Simulation summary

Hf3TiIr2Al16 (I4mm) was studied in HSE06, where its volume equals 16.7 Å³ per atom.
Within HSE06, rhombohedral Al2ScYN4 (#160) is found to have a volume of 10.5 Å³ per atom.
Within r2SCAN, triclinic Nb3TaTi2 (#2) is found to have a volume of 17.7 Å³ per atom.
Within PET-OMat-S (machine-learned potential), Cu3AgCd2Sn2Se8 (C2) is found to have a volume of 26.2 Å³ per atom.